Calculated properties

At the LDA level, Ta3Ti2 (I4/mmm) (remark: doubtful: it includes the strain energy of another functional's geometry) shows a formation energy of 0.1 eV/atom.